When GaN:Sr,Ge (12.5 and 12.5 cat%, respectively), layered hexagonal structure with the layers fixed flat (unstressed, disorder represented by a single Ga36Sr6Ge6N48 quasirandom cell) is calculated with r2SCAN+rVV10 (remark: not checked against measurements), the energy referenced to the wurtzite polymorph is 432.8 meV per formula unit.

We ran RPBE//r2SCAN+rVV10 on the removal of one surface atom as GaCl3(g) on GaN(0001), with NH2 on three in four of the top Ga atoms and NH3 on the rest, after adsorbing 3.8 HCl per nm² (1.05 nm² cell) (remark: not checked against measurements; a rebuilt layer, which a real surface needn't reach; an upper bound; the polar slab has an unscreened field) and found that its energy of removal at the most favourable site found, using surface ligands where any are needed is 1.72 eV.

We ran DFT (PBEsol) on the band of the symmetric Al-C stretch of CH3 bonded to Al (mixed with the rock of CH3 bonded to Al; one mode per cell) at the reacting site after the step O-H* + AlMe3 → O-AlMe2* + CH4 on amorphous InGaZnO4 with 6.9 OH per nm² (1.2 nm² cell) (remark: one small patch, and a learned potential made the glass; the product may have lower forms) and found that its average interatomic distance in the bonds that stretch is 1.971 Å.

We ran PBEsol on HSE06 geometries on an oxygen vacancy next to a nitrogen-on-oxygen substitution in ordered Hf0.5Zr0.5O2 (Pc, #7) (polar orthorhombic phase, Hf and Zr in alternate (001) planes, charge 0, spin 1/2, on the O site with 1 Hf and 2 Zr at a mean 2.11 Å and the O site with 2 Hf and 2 Zr at a mean 2.19 Å, about C1 symmetry, nucleus: Hf with 6 O at 2.06 to 2.27 Å and 1 N at 2.15 Å, 6.39 Å from the atom with the most spin) (remark: the isotropic part lacks core polarization) and found that its isotropic component of the ¹⁷⁷Hf hyperfine tensor is 27.5 MHz and its ¹⁷⁷Hf anisotropic hyperfine parameter b (A∥ = a + 2b) is 0.93 MHz.

When the gas-phase ion-pair formation e⁻ + Hf(SiCl3)(NMe2)3 → Hf(NMe2)3⁺ + SiCl3⁻ + e⁻ is calculated with PBE0-D3(BJ)//ωB97X-D3(BJ) (remark: not checked against measurements), the 0 K thermochemical limit for the reaction is 5.94 eV.

We ran RPBE on a Σ = 13 (510)[001] symmetrical tilt grain boundary decorated with nickel in face-centred cubic Cu (number of solute atoms per unit GB area = 1.02 nm⁻²) (remark: the same calculation in r2SCAN missed its lab check; the solute's site lies off the boundary plane) and found that its lowest segregation energy E_seg,min with respect to the most stable solute site in bulk Cu (negative if bound) is 0.00 eV.

We ran hybrid DFT (HSE06) on a vanadium-on-gallium substitution in monoclinic Ga2O3 (on Ga bonded to 6 O at 2.00 Å on average, magnetization 0 μB per cell at charge +2 and 1 μB per cell at charge +1, not the lowest-energy form at charge +2) and found that its configuration coordinate displacement ΔQ for the +2/+1 transition is 2.83 amu^½ Å and its peak atomic displacement for the +2/+1 charge-state pair is 0.15 Å.

We ran DFT (r2SCAN) on a hydrogen interstitial defect next to a germanium-on-yttrium substitution in cubic Y2O3 (Ia-3, #206) (q = 0, Y site (6 × O, 2.28 Å)) (remark: such values missed their lab check, which had only other elements) and found that its average change in yttrium 3d binding energy from its perfect-crystal value for 2 atoms 3.3 Å from the defect center (initial-state approximation) is -0.08 eV, its ΔE_B(Y 3d) w.r.t. perfect bulk (initial-state approx., 1 atom, 3.5 Å from defect center) is 0.06 eV, its ΔE_B(Y 3d) w.r.t. perfect bulk (initial-state approx., 1 atom, 4.0 Å from defect center) is 0.05 eV, its ΔE_B(Y 3d) w.r.t. perfect bulk (initial-state approx., 1 atom, 4.1 Å from defect center) is 0.08 eV, its ΔE_B(Y 3d) w.r.t. perfect bulk (initial-state approx., 1 atom, 4.2 Å from defect center) is -0.20 eV and its ΔE_B(Y 3d) w.r.t. perfect bulk (initial-state approx., 1 atom, 4.6 Å from defect center) is 0.17 eV.

We ran HSE06 on r2SCAN geometries on BAs (F-43m) with Ge on 1.56% of the B sites (5.7×10²⁰ cm⁻³) (periodic array of neutral dopants, at the undoped r2SCAN lattice, no spin-orbit coupling) (remark: not checked against measurements) and found that its penetration of the Fermi level into the conduction band of the impurity-free host with as many electrons in a uniform positive background is 0.206 eV.

When a C atom (bonded to 3 H and Si; one of 3 alike) of intact adsorbed SiMe3(OMe) on distorted form of the adsorbate-free c-TaN(100) surface (surface coverage 0.65 nm⁻²) is calculated with PBEsol ΔSCF on r2SCAN+rVV10 geometries (remark: its lab check passed, but had no case like this; the thin slab distorts; the surface is metastable, as it has a lower form; the slab is probably too thin, so it may be 0.4 eV off; at best metastable, as a reacted form is lower; a charge-transfer final state, so the main line may lie higher), the C 1s BE (vs. E_F, one-point calibration to experiment) is 286.00 eV.

When MoF5 adsorbed on Mo(110) already carrying 10.7 NH adsorbates per square nanometre (1.12 nm² of surface per periodic cell) is calculated with RPBE//rev-vdW-DF2 (remark: the same calculation in rev-vdW-DF2 missed its lab check on clean surfaces; the layer rearranges into a higher form than its reference, and a lower one may exist; an adsorbed state may be short-lived; it may split as it lands), the adsorption energy ΔE_ads (exothermic negative) is -0.87 eV and the change in adsorption energy relative to the clean surface (positive = weaker binding) is 1.75 eV.

We ran transition-state theory on ωB97M-V//r2SCAN+rVV10 on the ligand transfer F* + AlH(CH3)2 → H* + AlF(CH3)2, which hands H to a top Hf atom (originally bonded to 6 F) on amorphous HfF4 (1.39 nm² cell) (remark: r2SCAN+rVV10 missed its lab check on barriers; a lower path may exist; one site of one small amorphous model; the barrier may be largely the molecule's release from another site; the products lie above the transition state) and found that its lg(k/s⁻¹) at 150 °C, reactant already adsorbed is -0.2, its lg(k/s⁻¹) at 250 °C, reactant already adsorbed is 2.1 and its lg(k/s⁻¹) at 350 °C, reactant already adsorbed is 3.8.

When Mn substituting for Al at the coincidence interface of Al-terminated θ-CuAl2(001) with TiN(001) (one solute atom per 0.72 nm², matched at 1:4 surface cells, rotated by 0°, TiN strained by 0.3% and 0.3%) is calculated with DFT (r2SCAN) (remark: this method missed its lab check; an idealized interface, with no sites tried inside the TiN), the Rice-Wang change in work of separation per solute atom, solute on the CuAl2 fracture surface (negative if embrittling) is 0.09 eV and the ΔW_sep (solute on the CuAl2 fracture surface) is 0.02 J/m2.

When a Mn atom (in C5H5Mn; bonded to 5 C, and to Si of the surface) of the adsorbed product of the step Si-H* + MnCp2 → Si-Mn(C5H5)* + CpH on Si(100)-(2×1), with one H on each dimer atom (coverage 0.85 per nm²) is calculated with HSE06 ΔSCF on r2SCAN+rVV10 geometries (remark: its lab check passed, but had no case like this; its calibration, in a metal, may not carry over; the product may have lower forms; less sure, as electrons probably drifted into a level that the hole pulls down; about the mean of a spin-split line; less sure for a transition metal in a compound), the Mn 2p3/2 binding energy (referenced to the vacuum level of the adsorbate-free surface, calibrated to one measured line) is 645.58 eV.

We ran harmonic transition-state theory on RPBE//rev-vdW-DF2 on the reaction NiCp(NO)* → Ni(NO)* + (Cp)* on Ni-terminated δ-Ni2Si(100) (axes b < a < c) precovered with 13.4 Si per nm² (1.05 nm² cell) (remark: the barrier may be too high, as the path starts above the reactants' lowest state; the surface itself rearranges; DFT didn't follow the whole path; may be too fast, as any rise to the separated fragments isn't counted) and found that its log10 of the reaction probability per incident gas molecule at 300 °C is -5.3.

When the band of the umbrella of CH3 bonded to C (mixed with the wag of CH2 bonded to C and N; 2 modes per cell) at the reacting site before the step N-Hf(NH2)(NEtMe)2* + NH3 → N-Hf(NH2)2(NEtMe)* + HNEtMe (earlier: Hf(NEtMe)4 binds at N-H and loses NEtMe as HNEtMe, then NH3 replaces the grafted group's NEtMe with NH2, releasing HNEtMe) on β-Si3N4(0001) with 6.0 NH2 and 6.0 NH per nm² (1.5 nm² cell) is calculated with DFT (PBEsol) (remark: such values missed their lab check in r2SCAN+rVV10), the intensity-weighted mean harmonic frequency is 1319 1/cm.

We ran HSE06 ΔSCF on r2SCAN geometries on an O atom (of a hydroxyl; neighbours In at 2.10 Å (which has 6 O), In at 2.20 Å (5 O), In at 2.32 Å (6 O); H at 0.973 Å; 0.97 Å from the defect) at interstitial H (charge +1; as a hydroxyl; nearest metals Zn at 2.3 Å, In at 2.5 Å, In at 2.5 Å, In at 2.7 Å and In at 2.8 Å) in amorphous ternary oxide containing indium and zinc in a mole ratio of 1 to 3 (remark: a learned potential made the glass; without the cell's charged background, about 0.2 eV higher per unit of positive charge) and found that its O 1s XPS binding energy shift vs. the mean over O atoms in the defect-free film is 1.88 eV.

We ran r2SCAN+rVV10//rev-vdW-DF2 on H2* → 2 H* on the (111) facet of NiSi, Ni/Si-terminated and precovered with 6.9 Cl per nm² (1.16 nm² of surface per periodic cell) (remark: not checked against measurements; the layer rearranges into a higher form than its reference, and a lower one may exist) and found that its Δ_rE for separately adsorbed species is -0.07 eV.

We ran DFT (PBEsol) on hafnium atoms randomly occupying aluminum lattice sites in cubic Al (Fm-3m, #225) (N_defects/N_sites = 12.0/100) and found that its typical Hf–Hf NN distance is 3.00 Å, its typical shortest Hf–Al distance for each Hf atom is 2.83 Å and its typical Al–Al NN distance is 2.81 Å.

We ran r2SCAN ΔSCF on a mercury-on-gallium substitution in zinc blende GaP (charge -1, atom: Ga with 4 P at 2.32 to 2.37 Å, 3.9 Å from the defect) (remark: such values missed their lab check, which had only other elements; one k-point can split like atoms by about 0.3 eV) and found that its change in gallium 2p binding energy from its perfect-crystal value is -0.35 eV, its Ga 2p initial-state CLS vs. defect-free bulk is -0.34 eV and its ΔE_B(Ga 2p) due to final-state effects (vs. the pristine host) is -0.01 eV.

We ran r2SCAN+rVV10 on Lu-doped wurtzite GaN with Lu on 33.3% of cation sites ((0001) thin film, -3% epitaxial strain, one Ga32Lu16N48 SQS supercell, lowest unconstrained path found for ferroelectric switching of 48 f.u.) and found that its transition-state cell volume normalised by the number of cation sites is 25.80 Å^3, its (c/a)_TS is 1.724 and its theoretical energy gap (at the transition state) is 2.29 eV.

When a free-standing (0001) nanofilm (thickness 0.39 nm) of hexagonal Al3 Ir1 (P63/mmc, #194) (3 atomic layers thick, Al outermost and Al/Ir second on each side, 1.32 Å apart before relaxation, current in the [11-20] direction at 300 K) is calculated with DFT (r2SCAN) (remark: not checked against measurements; magnetic here, unlike the bulk, perhaps spuriously; another spin state competes), the ballistic conductance divided by width (G_b/W) is 3.39 G₀/nm, the ballistic Landauer conductance per cross-sectional area G/A is 0.679 ×10¹⁵ S/m², the (G_bal/A)/(G_bal/A)_bulk is 2.89, the (σ/τ)/(σ/τ)_bulk at equal constant τ is 2.35 and the majority-spin ballistic conductance fraction G_maj/(G_maj + G_min) is 69 %.

We ran HSE06 (relaxed in HSE06) on an O vacancy in amorphous In-Ti oxide (In:Ti = 5:1) (15 sampled sites that can trap electrons, Fermi level at the conduction band minimum) (remark: a learned potential made the glass; not checked against measurements; single trapped electrons weren't searched, and may be lower in hybrids) and found that its percentage of sites favoring the +2 charge state energetically is 80 % and its percentage of sites favoring the 0 charge state energetically is 20 %.

We ran r2SCAN + one-dimensional multiphonon theory with HSE06 coupling on Cr on Ti's site in tetragonal SrTiO3 (I4/mcm) (net spin 2 μB at charge 0 and 3 μB at charge -1) (remark: the carrier changes its orbital on the way; depends on the cell's size; may include a distortion of the host itself; from an extrapolated curve; other routes probably dominate; such values missed their lab check badly, and real capture can be far faster) and found that its direct multiphonon hole capture cross-section at room temperature, charge state -1 is 1.7e-15 cm².